Relaxed structures from a DFT study of these cases:
- a Se vacancy with added H near the interface of amorphous Al2O3 on monolayer WSe2
- a Se vacancy near the interface of amorphous Al2O3 on monolayer WSe2

They can include metastable forms and reference structures, such as a clean host or a free molecule. Learned potentials proposed many of the starting structures, and made any amorphous part.

A periodic cell (Al64H9O100Se32W16, charge +1), relaxed in r2SCAN+rVV10:
221
Lattice="13.1978 0 0 0 11.4296 0 0 0 19.3007" pbc="T T T"
Se 3.872 6.532 1.537
Se 5.525 9.412 1.538
Se 0.601 0.822 1.595
Se 3.875 0.834 1.558
Se 7.183 0.847 1.561
Se 10.491 0.852 1.616
Se 2.217 3.686 1.57
Se 5.528 3.687 1.562
Se 8.83 3.716 1.594
Se 12.111 3.736 1.64
Se 0.564 6.547 1.578
Se 7.184 6.545 1.55
Se 10.479 6.579 1.612
Se 2.221 9.403 1.556
Se 8.835 9.411 1.555
Se 12.13 9.41 1.57
W 3.875 2.737 3.234
W 7.18 2.752 3.24
W 2.231 5.594 3.229
W 5.525 5.6 3.219
W 0.58 8.449 3.237
W 3.881 8.437 3.202
W 7.17 8.454 3.209
W 2.247 11.305 3.241
W 5.525 11.315 3.221
W 8.805 11.298 3.234
W 0.583 2.742 3.261
W 10.469 2.78 3.275
W 8.821 5.619 3.255
W 12.126 5.625 3.283
W 10.478 8.477 3.254
W 12.168 11.293 3.251
Se 0.611 0.834 4.907
Se 3.888 0.835 4.905
Se 7.165 0.842 4.895
Se 10.485 0.814 4.867
Se 2.239 3.698 4.915
Se 5.519 3.701 4.898
Se 8.805 3.723 4.927
Se 12.138 3.711 4.946
Se 0.599 6.549 4.917
Se 3.88 6.543 4.883
Se 7.155 6.567 4.896
Se 10.467 6.581 4.932
Se 2.253 9.383 4.884
Se 5.511 9.399 4.869
Se 8.794 9.392 4.891
Se 12.143 9.4 4.92
H 8.485 1.648 6.984
H 1.342 8.39 7.183
H 1.597 11.422 7.268
Al 10.511 0.56 7.358
H 9.533 6.322 7.469
O 12.209 0.671 7.709
O 9.17 1.702 7.68
O 9.591 10.526 7.822
O 1.403 10.665 7.844
O 1.383 2.148 7.917
H 7.234 8.133 7.911
O 6.902 9.065 7.85
O 9.425 5.509 7.97
O 1.248 7.819 7.96
O 4.144 7.457 8.086
O 6.685 0.299 8.234
O 6.817 6.211 8.205
O 7.087 3.432 8.304
O 11.725 3.392 8.339
O 11.971 6.158 8.273
O 12.051 9.131 8.291
O 4.33 1.904 8.375
Al 7.862 10.507 8.438
Al 12.941 2.23 8.485
O 4.354 4.688 8.524
Al 5.181 8.873 8.514
O 4.193 10.311 8.558
Al 5.385 3.287 8.729
Al 12.774 7.553 8.691
Al 12.926 10.686 8.695
Al 10.94 4.86 8.84
Al 7.919 5.036 8.843
Al 5.099 0.382 8.949
Al 5.277 6.28 8.936
Al 2.628 7.391 8.981
Al 2.635 2.005 9.058
Al 8.331 2.445 9.1
Al 10.55 9.678 9.131
Al 2.409 10.321 9.373
O 9.354 3.765 9.57
O 2.16 5.898 9.736
O 11.466 11.022 9.832
O 5.755 7.999 9.894
O 9.864 8.305 9.912
O 2.736 0.499 10.031
Al 3.437 4.694 10.118
O 0.733 10.09 10.052
O 8.393 10.413 10.128
O 13.157 1.75 10.232
O 2.876 8.687 10.187
O 2.466 3.209 10.384
O 7.819 1.634 10.521
O 5.439 3.26 10.513
O 0.002 7.462 10.461
O 5.167 0.561 10.695
O 7.593 5.047 10.668
O 10.681 5.547 10.66
O 4.812 5.801 10.65
Al 0.933 6.016 11.09
Al 11.971 0.729 11.189
Al 8.63 8.938 11.197
O 0.059 4.457 11.256
Al 9.254 4.499 11.271
Al 10.802 7.282 11.299
Al 13.18 9.265 11.431
Al 8.618 0.256 11.465
Al 6.214 1.79 11.483
Al 0.899 2.795 11.508
Al 5.988 4.698 11.577
Al 5.779 7.725 11.578
Al 3.577 0.579 11.662
O 10.258 0.951 11.708
O 11.493 8.867 11.835
O 9.151 7.422 11.988
Al 3.005 8.646 11.984
O 6.968 8.936 12.046
O 10.451 3.49 12.171
Al 11.747 4.715 12.201
O 12.682 10.858 12.305
O 2.074 6.165 12.378
O 3.649 10.325 12.393
O 7.124 0.465 12.533
O 9.129 10.096 12.519
O 1.917 0.975 12.557
O 6.66 3.258 12.635
O 6.458 6.366 12.618
O 1.332 8.839 12.558
O 12.607 1.871 12.662
O 11.74 6.467 12.68
O 4.389 7.781 12.659
O 4.35 1.857 12.78
O 1.825 3.444 13.044
O 4.571 4.732 13.029
O 8.765 5.104 13.124
Al 8.127 6.737 13.161
Al 10.874 10.005 13.154
Al 10.612 1.939 13.261
Al 0.37 0.513 13.507
Al 2.659 5.1 13.669
Al 7.397 9.632 13.662
O 8.775 2.206 13.816
O 12.247 4.278 13.846
Al 5.038 6.432 13.81
Al 2.787 1.939 13.883
Al 5.243 3.172 13.906
Al 7.975 3.759 13.885
O 10.848 0.091 14.098
Al 7.551 1 14.14
Al 3.992 10.355 14.129
Al 11.852 7.077 14.316
Al 1.223 8.976 14.303
Al 0.518 3.538 14.364
O 7.936 8.013 14.369
O 11.006 8.687 14.441
O 5.633 9.943 14.617
O 0.543 10.55 14.739
O 3.591 6.176 14.813
O 7.974 10.876 14.803
O 3.387 0.438 14.864
O 6.178 1.792 14.931
O 0.995 1.86 14.864
O 3.707 3.174 14.94
O 6.592 4.301 14.858
O 2.924 9.091 14.855
O 11.031 2.328 15.013
O 1.444 4.91 15.006
O 0.262 7.65 14.967
Al 11.262 4.069 15.354
O 11.152 5.954 15.502
O 5.881 6.933 15.451
Al 10.699 0.662 15.78
O 9.465 4.187 15.953
Al 7.609 7.624 16.116
Al 10.613 8.941 16.184
O 12.856 3.619 16.253
Al 4.423 6.418 16.333
O 9.011 1.206 16.44
Al 5.817 10.146 16.407
Al 3.273 0.514 16.638
O 12.309 0.537 16.581
Al 6.662 4.697 16.562
O 9.45 7.703 16.573
O 9.978 10.48 16.583
Al 0.255 10.583 16.567
Al 8.29 10.921 16.561
Al 6.133 1.764 16.708
Al 0.358 1.87 16.672
Al 3.668 3.469 16.697
Al 0.946 4.826 16.689
Al 9.705 5.931 16.697
Al 3.08 8.956 16.672
Al 0.246 7.814 16.793
O 7.226 9.212 16.828
O 7.808 5.971 16.902
O 12.209 9.072 16.934
Al 9.019 2.829 17.036
O 4.883 4.786 16.984
O 1.401 9.178 17.033
O 4.125 10.379 16.971
O 6.644 0.15 17.093
O 1.575 0.507 17.093
O 4.383 1.868 17.163
O 7.199 3.106 17.266
O 2.069 3.616 17.325
O 3.781 7.586 17.363
O 0.445 6.268 17.478
O 10.29 2.862 18.245
O 10.566 5.471 18.169
H 11.478 5.789 18.205
O 12.877 2.207 18.415
H 11.877 2.389 18.366
H 10.485 3.824 18.404
H 0.078 2.95 18.889

A periodic cell (Al64H9O100Se32W16, charge -1), relaxed in r2SCAN+rVV10:
221
Lattice="13.1978 0 0 0 11.4296 0 0 0 19.3007" pbc="T T T"
Se 7.602 7.335 1.448
Se 5.955 10.18 1.448
Se 9.271 10.209 1.425
Se 1.036 1.591 1.548
Se 4.301 1.618 1.489
Se 7.607 1.619 1.477
Se 10.908 1.578 1.533
Se 2.65 4.465 1.482
Se 5.958 4.465 1.465
Se 9.238 4.483 1.489
Se 12.557 4.479 1.484
Se 1.009 7.345 1.478
Se 4.31 7.319 1.461
Se 10.907 7.354 1.478
Se 2.656 10.197 1.463
Se 12.543 10.209 1.489
W 5.952 0.643 3.13
W 7.608 3.537 3.145
W 10.903 3.53 3.121
W 2.667 6.372 3.135
W 5.959 6.37 3.128
W 9.247 6.395 3.131
W 12.554 6.385 3.142
W 4.302 9.229 3.118
W 1.018 9.256 3.135
W 7.634 9.253 3.091
W 2.678 0.644 3.172
W 9.26 0.628 3.154
W 12.553 0.654 3.201
W 1.005 3.527 3.169
W 4.313 3.533 3.15
W 10.874 9.265 3.155
Se 1.027 1.619 4.838
Se 4.328 1.617 4.815
Se 7.588 1.619 4.789
Se 2.658 4.479 4.825
Se 5.963 4.486 4.82
Se 9.262 4.485 4.801
Se 12.54 4.479 4.823
Se 1.014 7.341 4.781
Se 4.319 7.33 4.786
Se 10.896 7.336 4.808
Se 7.606 7.355 4.789
Se 2.679 10.166 4.82
Se 5.966 10.168 4.782
Se 10.886 1.575 4.874
Se 9.304 10.241 4.879
Se 12.53 10.18 4.853
H 8.566 1.576 6.874
H 1.225 7.574 7.033
Al 10.431 0.165 7.067
H 1.52 11.117 7.233
H 9.4 6.11 7.478
O 9.137 1.389 7.654
O 12.056 0.424 7.8
H 7.139 7.962 7.832
O 6.769 8.875 7.85
O 9.474 10.25 7.928
O 1.306 10.448 7.896
O 1.248 1.931 7.996
O 9.318 5.319 8.017
O 1.159 7.549 8.011
O 4.038 7.207 8.142
O 6.703 5.937 8.207
O 6.575 0.096 8.289
O 6.998 3.166 8.306
O 11.847 5.981 8.321
O 11.963 8.912 8.308
O 4.209 1.659 8.421
O 11.671 3.232 8.387
Al 12.786 1.978 8.511
O 4.253 4.43 8.544
Al 5.084 8.627 8.549
Al 7.761 10.303 8.471
O 4.096 10.064 8.618
Al 5.295 3.031 8.729
Al 12.686 7.351 8.727
Al 12.825 10.468 8.725
Al 7.816 4.773 8.844
Al 10.84 4.663 8.852
Al 5.177 6.023 8.947
Al 4.991 0.146 8.994
Al 8.28 2.157 9.04
Al 2.526 7.14 9.039
Al 2.513 1.758 9.101
Al 10.473 9.449 9.16
Al 2.308 10.082 9.399
O 9.241 3.53 9.559
O 2.076 5.644 9.805
O 5.687 7.757 9.921
O 11.406 10.719 9.949
O 9.768 8.105 9.978
O 2.634 0.257 10.081
Al 3.349 4.431 10.138
O 0.644 9.861 10.091
O 2.77 8.443 10.235
O 8.2 10.186 10.193
O 13.025 1.532 10.288
O 2.364 2.963 10.436
O 7.75 1.424 10.519
O 5.344 3.031 10.523
O 13.115 7.253 10.499
O 5.062 0.351 10.743
O 7.485 4.812 10.682
O 10.556 5.326 10.695
O 4.709 5.561 10.665
Al 0.825 5.799 11.126
Al 11.858 0.491 11.229
Al 8.503 8.727 11.231
O 13.139 4.248 11.291
Al 9.138 4.25 11.263
Al 10.671 7.071 11.336
Al 8.507 0.034 11.481
Al 6.153 1.58 11.467
Al 0.773 2.583 11.528
Al 13.06 9.06 11.463
Al 5.888 4.473 11.585
Al 5.665 7.506 11.607
Al 3.465 0.362 11.705
O 10.145 0.717 11.75
O 11.393 8.631 11.911
O 9.02 7.21 12.026
Al 2.878 8.418 12.029
O 6.84 8.717 12.101
O 10.329 3.262 12.186
Al 11.615 4.506 12.213
O 1.933 5.983 12.438
O 3.535 10.103 12.436
O 12.562 10.637 12.374
O 7.021 0.269 12.548
O 1.788 0.748 12.607
O 6.34 6.138 12.642
O 1.211 8.644 12.606
O 9.01 9.873 12.566
O 12.475 1.653 12.72
O 6.539 3.039 12.656
O 11.608 6.251 12.713
O 4.273 7.553 12.687
O 4.197 1.646 12.828
O 4.438 4.511 13.041
O 1.688 3.235 13.072
O 8.646 4.884 13.145
Al 8.005 6.512 13.193
Al 10.765 9.802 13.191
Al 10.496 1.722 13.29
Al 0.245 0.307 13.56
Al 2.525 4.886 13.694
Al 7.295 9.413 13.7
O 8.65 2 13.849
Al 4.917 6.195 13.829
Al 2.649 1.726 13.922
Al 5.105 2.95 13.913
Al 7.854 3.555 13.922
O 12.111 4.068 13.859
O 10.723 11.316 14.145
Al 7.426 0.795 14.16
Al 3.865 10.146 14.171
Al 11.726 6.888 14.338
Al 1.092 8.782 14.347
Al 0.377 3.329 14.391
O 7.805 7.788 14.405
O 10.88 8.492 14.489
O 5.506 9.736 14.659
O 3.465 5.959 14.826
O 0.421 10.354 14.8
O 7.846 10.674 14.838
O 3.255 0.224 14.912
O 6.05 1.585 14.948
O 0.878 1.664 14.91
O 6.45 4.105 14.869
O 2.796 8.884 14.899
O 10.89 2.133 15.042
O 3.574 2.97 14.964
O 1.313 4.704 15.033
O 0.131 7.457 15.011
Al 11.119 3.876 15.361
O 11.015 5.76 15.509
O 5.748 6.709 15.49
Al 10.58 0.476 15.822
O 9.308 4.009 15.931
Al 7.478 7.425 16.156
Al 10.488 8.751 16.227
O 12.707 3.436 16.256
Al 4.275 6.208 16.351
Al 5.691 9.95 16.445
O 8.884 1.018 16.477
O 12.193 0.368 16.621
Al 6.508 4.518 16.573
O 9.315 7.517 16.597
O 9.853 10.293 16.615
Al 0.127 10.403 16.628
Al 8.166 10.736 16.601
Al 3.141 0.303 16.685
Al 5.996 1.569 16.726
Al 0.261 1.711 16.74
Al 3.515 3.252 16.718
Al 0.796 4.621 16.71
Al 9.578 5.749 16.711
Al 2.946 8.756 16.716
Al 0.118 7.625 16.842
O 7.678 5.772 16.93
O 7.096 9.014 16.861
Al 8.863 2.657 17.032
O 4.723 4.575 17.002
O 12.08 8.883 16.979
O 4 10.17 17.013
O 1.448 0.313 17.149
O 1.272 8.989 17.081
O 6.515 11.389 17.115
O 4.248 1.663 17.18
O 7.051 2.923 17.259
O 1.887 3.344 17.31
O 3.621 7.365 17.38
O 0.322 6.068 17.5
O 10.138 2.76 18.21
O 10.471 5.346 18.171
H 11.389 5.646 18.192
H 11.678 2.252 18.331
O 12.679 2.088 18.423
H 10.342 3.719 18.378
H 13.027 2.832 18.939

A periodic cell (Al64H9O100Se32W16, charge +1), relaxed in HSE06+D3(BJ):
221
Lattice="13.1978 0 0 0 11.4296 0 0 0 19.3007" pbc="T T T"
Se 5.285 8.818 1.549
Se 0.346 0.233 1.618
Se 3.633 0.247 1.575
Se 6.944 0.254 1.584
Se 10.237 0.254 1.621
Se 1.981 3.092 1.588
Se 5.291 3.088 1.59
Se 8.582 3.109 1.628
Se 3.637 5.933 1.555
Se 6.949 5.939 1.573
Se 0.323 5.956 1.603
Se 10.235 5.977 1.63
Se 1.977 8.816 1.564
Se 8.595 8.82 1.577
Se 11.878 8.828 1.596
Se 11.869 3.133 1.665
W 3.633 2.146 3.242
W 1.998 4.998 3.232
W 5.287 5.002 3.229
W 3.637 7.847 3.195
W 0.339 7.873 3.237
W 6.928 7.857 3.207
W 2.003 10.712 3.237
W 5.285 10.719 3.22
W 8.575 10.716 3.246
W 0.354 2.149 3.267
W 6.933 2.146 3.26
W 10.219 2.15 3.285
W 8.582 5.013 3.267
W 11.879 5.034 3.287
W 10.233 7.878 3.259
W 11.89 10.72 3.265
Se 5.267 8.803 4.848
Se 0.361 0.235 4.895
Se 3.649 0.236 4.89
Se 6.92 0.231 4.896
Se 10.218 0.224 4.914
Se 2.002 3.107 4.909
Se 5.277 3.105 4.898
Se 8.565 3.106 4.928
Se 11.893 3.106 4.914
Se 0.366 5.97 4.889
Se 3.644 5.958 4.87
Se 6.917 5.974 4.886
Se 10.22 5.986 4.927
Se 2.016 8.795 4.866
Se 8.549 8.801 4.874
Se 11.894 8.819 4.907
H 1.002 6.835 7.029
H 1.326 10.402 7.049
H 9.089 5.64 7.423
O 11.935 0.009 7.701
H 12.046 3.522 7.684
H 7.027 7.873 7.728
O 6.557 8.715 7.806
O 9.294 9.599 7.769
O 1.075 9.908 7.833
O 1.049 1.63 7.926
O 9.033 4.855 7.967
O 0.926 6.955 7.987
Al 10.224 11.119 7.999
O 6.45 5.501 8.137
O 3.811 6.866 8.11
O 8.772 0.527 8.206
O 11.555 2.886 8.235
O 6.725 2.764 8.333
O 11.622 5.4 8.329
O 11.737 8.339 8.345
O 6.257 11.259 8.321
O 3.928 1.302 8.39
Al 7.63 10.222 8.381
Al 12.653 1.484 8.47
O 4.008 4.081 8.532
Al 4.906 8.293 8.49
O 3.839 9.679 8.603
Al 12.606 9.923 8.603
Al 5.016 2.661 8.703
Al 12.481 6.776 8.738
Al 7.517 4.35 8.81
Al 10.443 4.254 8.939
Al 4.948 5.669 8.892
Al 2.329 6.696 9.047
Al 4.687 11.21 8.979
Al 2.27 1.393 9.076
Al 7.926 1.713 9.103
Al 10.172 8.8 9.074
Al 2.066 9.659 9.363
O 9.053 3.058 9.522
O 10.967 10.378 9.623
O 5.511 7.376 9.824
O 1.926 5.21 9.869
O 9.39 7.558 9.917
O 0.337 9.457 10.029
O 2.321 11.287 10.009
O 7.996 9.835 10.107
O 12.701 1.127 10.209
Al 3.22 3.973 10.196
O 2.488 8.047 10.202
O 2.091 2.549 10.432
O 4.921 2.728 10.52
O 12.921 6.775 10.476
O 7.388 1.115 10.633
O 7.236 4.338 10.638
O 4.535 5.257 10.642
O 10.241 4.9 10.675
O 4.721 11.424 10.72
Al 0.627 5.331 11.133
Al 8.15 8.324 11.146
Al 11.56 0.073 11.159
Al 8.849 3.792 11.271
O 12.867 3.809 11.259
Al 10.311 6.634 11.334
Al 12.802 8.582 11.393
Al 8.182 11.07 11.446
Al 5.783 1.173 11.525
Al 0.523 2.139 11.533
Al 5.363 7.021 11.498
O 9.858 0.293 11.647
Al 5.638 4.093 11.583
O 11.085 8.222 11.735
Al 3.143 11.409 11.654
O 8.697 6.82 12.008
Al 2.612 8.042 11.995
O 6.515 8.284 12.018
O 10.074 2.838 12.159
Al 11.361 4.074 12.209
O 12.264 10.201 12.231
O 3.214 9.729 12.39
O 1.474 0.395 12.511
O 1.629 5.552 12.494
O 0.931 8.218 12.543
O 8.698 9.457 12.483
O 6.683 11.232 12.531
O 12.178 1.206 12.626
O 6.224 2.638 12.632
O 6.057 5.709 12.614
O 3.994 7.149 12.616
O 11.286 5.824 12.672
O 3.916 1.248 12.787
O 4.141 4.118 13.004
O 1.407 2.823 13.07
O 8.345 4.45 13.095
Al 10.437 9.354 13.09
Al 10.21 1.278 13.221
Al 7.705 6.092 13.165
Al 13.135 11.301 13.471
Al 6.952 8.998 13.616
Al 2.253 4.462 13.717
O 8.357 1.557 13.756
O 11.852 3.638 13.845
Al 4.617 5.813 13.786
Al 2.359 1.328 13.875
Al 4.817 2.565 13.895
Al 7.569 3.116 13.891
O 10.437 10.875 14.036
Al 7.132 0.36 14.121
Al 3.564 9.749 14.119
Al 11.428 6.43 14.302
O 7.5 7.386 14.344
Al 0.803 8.331 14.282
Al 0.115 2.915 14.396
O 10.591 8.046 14.382
O 5.197 9.324 14.595
O 0.117 9.91 14.685
O 0.559 1.218 14.84
O 6.175 3.672 14.837
O 3.194 5.55 14.814
O 2.504 8.467 14.819
O 7.542 10.228 14.767
O 2.944 11.256 14.84
O 5.768 1.172 14.902
O 3.285 2.569 14.932
O 13.03 7.009 14.935
O 10.611 1.679 14.973
O 1.042 4.27 15.047
Al 10.839 3.417 15.329
O 5.47 6.306 15.426
O 10.721 5.3 15.473
Al 10.262 0.009 15.721
O 9.025 3.535 15.889
Al 7.185 6.998 16.082
Al 10.188 8.306 16.125
O 12.443 2.965 16.244
Al 4.028 5.796 16.323
O 8.58 0.562 16.376
Al 5.391 9.519 16.376
Al 6.248 4.064 16.538
O 9.033 7.065 16.517
O 9.547 9.84 16.521
Al 13.022 9.934 16.512
Al 7.858 10.276 16.517
O 11.87 11.302 16.518
Al 13.094 1.202 16.642
Al 2.66 8.331 16.634
Al 2.836 11.324 16.612
Al 5.708 1.131 16.674
Al 3.254 2.854 16.694
Al 0.526 4.181 16.721
Al 9.271 5.292 16.658
Al 13.014 7.172 16.759
O 6.801 8.585 16.798
O 7.391 5.341 16.859
O 11.783 8.434 16.877
O 3.694 9.76 16.926
Al 8.588 2.181 16.987
O 4.48 4.163 16.971
O 0.974 8.535 16.972
O 3.958 1.239 17.128
O 6.221 10.949 17.056
O 1.134 11.295 17.054
O 6.779 2.468 17.229
O 3.381 6.979 17.328
O 1.679 3.017 17.356
O 0.003 5.638 17.459
O 10.093 4.823 18.138
O 9.853 2.216 18.188
H 10.994 5.149 18.208
H 11.412 1.707 18.336
O 12.403 1.509 18.385
H 10.031 3.171 18.367
H 12.798 2.199 18.927

A periodic cell (Al64H9O100Se32W16, net moment 1 μB), relaxed in HSE06+D3(BJ):
221
Lattice="13.1978 0 0 0 11.4296 0 0 0 19.3007" pbc="T T T"
Se 4.145 1.333 1.543
Se 7.453 1.343 1.528
Se 2.5 4.182 1.543
Se 5.799 4.185 1.528
Se 9.085 4.212 1.535
Se 4.154 7.036 1.514
Se 7.455 7.046 1.507
Se 0.858 7.059 1.545
Se 10.759 7.068 1.54
Se 2.501 9.913 1.532
Se 5.797 9.91 1.506
Se 9.112 9.913 1.512
Se 12.407 9.922 1.539
Se 0.882 1.309 1.595
Se 10.768 1.316 1.568
Se 12.415 4.213 1.555
W 2.524 0.366 3.217
W 5.8 0.375 3.177
W 9.098 0.372 3.182
W 12.411 0.364 3.228
W 0.86 3.239 3.216
W 4.155 3.241 3.196
W 7.453 3.251 3.184
W 10.747 3.262 3.156
W 2.517 6.089 3.184
W 5.808 6.095 3.172
W 9.1 6.113 3.18
W 12.4 6.11 3.199
W 4.156 8.944 3.163
W 0.859 8.966 3.191
W 7.447 8.953 3.153
W 10.756 8.963 3.19
Se 7.442 1.341 4.821
Se 5.807 4.202 4.841
Se 9.105 4.202 4.832
Se 4.168 7.047 4.821
Se 0.867 7.051 4.824
Se 7.449 7.062 4.824
Se 10.744 7.059 4.846
Se 2.528 9.88 4.845
Se 5.8 9.896 4.814
Se 9.094 9.906 4.819
Se 0.871 1.331 4.864
Se 4.173 1.333 4.851
Se 10.736 1.28 4.883
Se 2.511 4.195 4.86
Se 12.388 4.194 4.851
Se 12.392 9.897 4.869
H 8.524 1.599 6.911
H 1.233 7.56 7.042
Al 10.452 0.319 7.197
H 1.481 11.412 7.387
H 9.45 6.196 7.493
O 9.141 1.509 7.663
O 12.098 0.529 7.79
H 7.154 8.012 7.904
O 6.81 8.931 7.88
O 9.516 10.358 7.896
O 1.323 10.599 7.888
O 1.296 1.995 7.982
O 9.357 5.395 8.006
O 1.184 7.652 8.009
O 4.069 7.295 8.135
O 6.741 6.036 8.222
O 6.599 0.144 8.271
O 7.033 3.266 8.307
O 11.885 6.069 8.306
O 11.987 9.002 8.315
O 4.254 1.751 8.409
O 11.713 3.316 8.384
Al 12.842 2.08 8.523
O 4.287 4.518 8.537
Al 7.792 10.371 8.471
Al 5.103 8.716 8.557
O 4.122 10.155 8.598
Al 5.331 3.125 8.735
Al 12.711 7.438 8.738
Al 12.855 10.552 8.729
Al 10.885 4.753 8.851
Al 7.854 4.872 8.852
Al 5.02 0.23 8.982
Al 5.209 6.114 8.954
Al 2.558 7.238 9.036
Al 2.562 1.854 9.097
Al 8.304 2.277 9.062
Al 10.499 9.545 9.166
Al 2.332 10.182 9.38
O 9.285 3.625 9.566
O 2.107 5.741 9.79
O 5.691 7.836 9.922
O 11.432 10.832 9.923
O 9.822 8.184 9.971
O 2.678 0.349 10.065
Al 3.375 4.529 10.125
O 0.674 9.934 10.077
O 2.806 8.548 10.214
O 8.297 10.263 10.17
O 13.072 1.616 10.279
O 2.4 3.059 10.417
O 7.789 1.487 10.502
O 5.394 3.102 10.514
O 13.147 7.324 10.5
O 5.102 0.43 10.727
O 7.527 4.892 10.679
O 10.607 5.411 10.688
O 4.742 5.627 10.656
Al 0.868 5.872 11.126
Al 11.904 0.58 11.228
Al 8.573 8.807 11.228
O 13.182 4.323 11.291
Al 9.185 4.354 11.268
Al 10.727 7.148 11.337
Al 8.564 0.115 11.471
Al 6.196 1.651 11.451
Al 0.816 2.658 11.532
Al 13.109 9.135 11.457
Al 5.921 4.547 11.573
Al 5.714 7.601 11.604
Al 3.51 0.451 11.688
O 10.192 0.813 11.737
O 11.443 8.712 11.902
O 9.072 7.284 12.012
Al 2.934 8.528 12.006
O 6.903 8.803 12.072
O 10.37 3.355 12.188
Al 11.664 4.58 12.218
O 1.984 6.025 12.423
O 3.58 10.199 12.418
O 12.612 10.718 12.35
O 7.074 0.344 12.523
O 9.068 9.958 12.547
O 1.83 0.839 12.58
O 6.582 3.104 12.63
O 6.377 6.229 12.617
O 1.266 8.714 12.582
O 12.522 1.731 12.7
O 11.648 6.322 12.714
O 4.314 7.643 12.661
O 4.24 1.726 12.807
O 4.499 4.584 13.025
O 1.735 3.304 13.065
O 8.674 4.965 13.125
Al 8.04 6.594 13.167
Al 10.815 9.876 13.182
Al 10.542 1.807 13.28
Al 0.295 0.386 13.536
Al 2.574 4.95 13.687
Al 7.336 9.493 13.677
O 8.696 2.079 13.834
Al 4.955 6.271 13.798
Al 2.696 1.808 13.895
Al 5.152 3.022 13.891
Al 7.884 3.621 13.87
O 12.16 4.136 13.861
Al 7.471 0.874 14.133
Al 3.91 10.236 14.149
O 10.773 11.392 14.12
Al 11.768 6.957 14.335
Al 1.143 8.854 14.321
Al 0.43 3.401 14.385
O 7.854 7.872 14.374
O 10.928 8.563 14.473
O 5.551 9.824 14.623
O 6.506 4.161 14.839
O 3.516 6.029 14.806
O 0.47 10.425 14.763
O 7.888 10.753 14.805
O 3.295 0.311 14.881
O 0.912 1.729 14.886
O 6.096 1.655 14.919
O 3.623 3.048 14.939
O 2.845 8.968 14.864
O 10.942 2.2 15.034
O 1.361 4.771 15.018
O 0.178 7.533 14.979
Al 11.177 3.944 15.362
O 5.804 6.778 15.439
O 11.077 5.83 15.519
Al 10.618 0.534 15.793
O 9.39 4.076 15.951
Al 7.529 7.497 16.117
Al 10.535 8.816 16.207
O 12.776 3.492 16.255
Al 4.345 6.286 16.319
Al 5.737 10.03 16.404
O 8.935 1.078 16.453
Al 6.574 4.58 16.534
Al 3.183 0.392 16.648
O 12.229 0.407 16.591
O 9.364 7.58 16.575
O 9.891 10.354 16.591
Al 0.177 10.46 16.582
Al 8.208 10.803 16.561
Al 6.049 1.641 16.692
Al 0.267 1.748 16.699
Al 3.584 3.341 16.691
Al 0.865 4.693 16.698
Al 9.623 5.812 16.705
Al 3.002 8.836 16.674
Al 0.168 7.69 16.802
O 7.138 9.087 16.819
O 7.724 5.846 16.888
Al 8.925 2.713 17.015
O 4.798 4.657 16.971
O 12.132 8.947 16.953
O 1.324 9.053 17.037
O 4.045 10.258 16.969
O 6.564 0.03 17.086
O 1.488 0.388 17.114
O 4.302 1.742 17.151
O 7.111 2.986 17.232
O 1.988 3.482 17.324
O 3.711 7.463 17.335
O 0.382 6.144 17.472
O 10.17 2.786 18.232
O 10.453 5.394 18.198
H 11.364 5.695 18.241
H 11.717 2.285 18.337
O 12.713 2.113 18.413
H 10.354 3.742 18.399
H 13.072 2.852 18.918
